First-principles data

Formula  Space group  Case  Functional  Remark  ΔEf [eV]
ordered MoSe1.5Te0.5  P3m1  neutral Te self-interstitial (Te_i), 24-atom cell, from the pure elements  vdW-DF-cx  doubtful: it includes the strain energy of another functional's geometry  4.33
Ga2AlP3  P3m1  neutral Al vacancy (VAl) (site 2 of 2), 48-atom cell, from the pure elements  MS2  doubtful: it includes the strain energy of another functional's geometry  5.24
Au3Ag3In2  P2  neutral In vacancy, 32-atom cell, from the pure elements  r²SCAN+D3(BJ)  doubtful: it includes the strain energy of another functional's geometry  0.49
TiMo6  P-1  neutral Mo vacancy (VMo) (next to 8 Mo), 28-atom cell, Ti-rich  r2SCAN  -  3.51
indium monochloride  Cmcm  neutral Cl vacancy (VCl), 24-atom cell, In-rich  PBEsol  -  1.21
ordered Cd0.5Mg0.5S  P3m1  neutral O at an interstitial site (O_i), 36-atom cell, from the pure elements  PBE  -  -0.61
W3MoSe6Te2  P-6m2  neutral W interstitial, 36-atom cell, from the pure elements  rev-vdW-DF2  doubtful: the cells may differ in a second way, such as a distortion that only some of them made, so their differences needn't come from the stated change  3.15
Ge3Si3N8  C2  neutral N vacancy (site 2 of 4), 28-atom cell, from the pure elements  PBE  -  3.02
InGaAs2  R3m  neutral As-on-In antisite (site 2 of 2), 32-atom cell, from the pure elements  r2SCAN  doubtful: it includes the strain energy of another functional's geometry  1.96
cubic zirconium(IV) carbide  -  neutral C vacancy (VC), 32-atom cell, C-rich  MACE-MPA-0 (machine-learned potential)  -  0.91
Ga3PAsSb  P3m1  neutral Sb vacancy, 24-atom cell, from the pure elements  PBEsol  -  1.90
pyrite-type palladium diselenide  -  neutral Pd vacancy (VPd), 24-atom cell, Pd-rich  PBEsol  -  0.85
SiGe  Pmc21  neutral Ge-on-Si antisite (next to 3 Ge and 1 Si), 24-atom cell, Ge-rich  revPBE  doubtful: it includes the strain energy of another functional's geometry  0.10
LiNbO2  P63/mmc  neutral Li-on-Nb antisite, 32-atom cell, from the pure elements  LDA  -  2.14
ordered W0.5Mo0.5Al5  P312  neutral Al vacancy (VAl) (site 5 of 5), 36-atom cell, from the pure elements  PET-MAD-S 1.6 (machine-learned potential)  -  1.78
Li4MoFe3P4  Amm2  neutral Li vacancy (VLi) (next to 3 Fe, 4 Li, 1 Mo and 5 P), 24-atom cell, from the pure elements  SevenNet-l3i5 (machine-learned potential)  -  1.32
SiCO4  C2221  neutral O self-interstitial (O_i), 24-atom cell, from the pure elements  LDA  doubtful: it includes the strain energy of another functional's geometry  1.18
Ba3P4  Cc  neutral Ba interstitial, 28-atom cell, P-rich  PBE  -  3.84
ordered AlP0.2As0.8  R3m  neutral Al vacancy (VAl) (site 5 of 5), 30-atom cell, from the pure elements  MACE-MPA-0+D3(BJ) (machine-learned potential)  -  3.75
ordered W0.25Mo0.75N  P-3m1  neutral N vacancy (VN) (next to 3 Mo and 3 W), 32-atom cell, from the pure elements  PET-OMat-S (machine-learned potential)  -  1.04
caesium aluminate  Fd-3m  neutral Al vacancy (VAl), 32-atom cell, from the pure elements  PBEsol  doubtful: it includes the strain energy of another functional's geometry  12.61
ordered GaP0.5As0.5  Cm  neutral Cu at an interstitial site (Cu_i), under -0.75% of biaxial strain in the (11-20) plane ({110} on the underlying cubic axes), 36-atom cell, from the pure elements  PBEsol+D3  doubtful: it includes the strain energy of another functional's geometry  2.26
RuIrO4  P-421m  neutral Ru-on-Ir antisite, 24-atom cell, from the pure elements  PBEsol  -  -0.77
ordered Hf0.5Zr0.5W2  F-43m  neutral antisite Zr on the Hf sublattice (ZrHf), 24-atom cell, from the pure elements  optB88-vdW  doubtful: it includes the strain energy of another functional's geometry  0.04
ordered Cd0.5Zn0.5Al2O4  F-43m  neutral Al vacancy (VAl), 28-atom cell, from the pure elements  LDA  doubtful: it includes the strain energy of another functional's geometry  12.06
Sb2SSeTe  R3m  neutral antisite Te on the S sublattice (TeS), 35-atom cell, from the pure elements  PBE+D3(BJ)  -  0.35
SnGe2  P-6m2  neutral Ge self-interstitial (Ge_i), 36-atom cell, Sn-rich  PBE  -  1.71
GaAl2N3  Cmc21  neutral antisite Al on the Ga sublattice (AlGa), 48-atom cell, from the pure elements  r²SCAN+D3(BJ)  -  -1.96
ordered PbS0.4Se0.6  C2/m  neutral S vacancy (VS), 30-atom cell, from the pure elements  PBEsol  doubtful  1.82
AlGaO3  R32  neutral O vacancy (VO) (site 2 of 2), 40-atom cell, from the pure elements  MACE-MPA-0 (machine-learned potential)  -  5.45
MnB2  P6/mmm  neutral Mn vacancy, 24-atom cell, Mn-rich  PBE  doubtful: it includes the strain energy of another functional's geometry  1.36
rhombohedral BaTiO3  R3m  neutral Ba vacancy, 35-atom cell, from the pure elements  PBEsol  -  8.99